At the RPBE on r²SCAN geometries level, an La atom inserted into amorphous Ir45Ta55 (optimized from starting points in the largest free-volume pockets, avg. over sites) (remark: not checked against measurements; a learned potential made the glass; other atoms move most in some hops; some hops end in hardly any well) shows an E_sol(TS) of the lowest-barrier hop, ref. bulk La of 4.01 eV.

At the RPBE on r²SCAN geometries level, an Zn atom inserted into amorphous TiB2 (optimized from starting points in the largest free-volume pockets, avg. over sites) (remark: the same calculation in r2SCAN missed its lab check; a learned potential made the glass; the glass settled further at some sites; an estimate, as the glass settled further at some sites; single hops understate the barrier to diffusion) shows an E_sol(TS) of the lowest-barrier hop, ref. bulk Zn of 2.26 eV.

According to RPBE on r²SCAN geometries, an Sn atom inserted into amorphous W36Si14N50 (optimized from starting points in the largest free-volume pockets, avg. over sites) (remark: the same calculation in r2SCAN missed its lab check; a learned potential made the glass; an estimate, as the glass settled further at some sites; other atoms move most in some hops; some hops don't start from their lowest state; single hops understate the barrier to diffusion) has an E_sol(TS) of the lowest-barrier hop, ref. bulk Sn of 3.47 eV.

At the PBEsol on r²SCAN geometries level, an Sn atom inserted into amorphous Ti37Al27C36 (optimized from starting points in the largest free-volume pockets, avg. over sites) (remark: the same calculation in r2SCAN missed its lab check; a learned potential made the glass; other atoms move most in some hops; an estimate, as the glass settled further at some sites; some hops don't start from their lowest state; single hops understate the barrier to diffusion) shows an E_sol(TS) of the lowest-barrier hop, ref. bulk Sn of 2.46 eV.

At the r²SCAN level, an Au atom inserted into amorphous W50Si20N30 (optimized from starting points in the largest free-volume pockets, avg. over sites) (remark: this method missed its lab check; a learned potential made the glass; an estimate, as the glass settled further at some sites; single hops understate the barrier to diffusion) shows an E_sol(TS) of the lowest-barrier hop, ref. bulk Au of 3.11 eV.

At the RPBE on r²SCAN geometries level, an extra Mo atom in amorphous Ru46W28N26 (relaxed from the largest voids, mean over sites) (remark: the same calculation in r2SCAN missed its lab check; a learned potential made the glass; other atoms move most in some hops; some hops don't start from their lowest state; an estimate, as the glass settled further at some sites; single hops understate the barrier to diffusion) shows an E_sol(TS) of the lowest-barrier hop, ref. bulk Mo of 1.55 eV.

According to r²SCAN, an added V atom in a-Ti47N33O20 (optimized from starting points in the largest free-volume pockets, avg. over sites) (remark: this method missed its lab check; a learned potential made the glass; an estimate, as the glass settled further at some sites; single hops understate the barrier to diffusion) has an E_sol(TS) of the lowest-barrier hop, ref. bulk V of 1.36 eV.